crystal & case & theory & result \\
\hline
interstitial B at the (011) twin boundary in C54 TiSi2 & 0.88 solute atoms per nm², with a the shortest axis and c the longest & DFT (r2SCAN) & shortest B-Si distance 2.01 Å; shortest B-Ti distance 2.48 Å; Bader charge of the B solute -2.29 e; expansion normal to the boundary, relative to the clean one 0.03 Å \\
B on the Si site at the Σ11 (113)[1$\bar{1}$0] symmetric tilt grain boundary of fluorite-structured CoSi$_{2}$ & number of solute atoms per unit GB area = 2.13 nm⁻² & DFT (r2SCAN) & shortest B-Si distance 2.04 Å; shortest B-Co distance 2.10 Å; expansion normal to the boundary, relative to the clean one -0.11 Å \\